triclinic NiCoPd2Sb8 (space group P-1, #2) was studied in DFT (r2SCAN), where its average distance between Co and its 6 nearest neighbours equals 2.554 Å.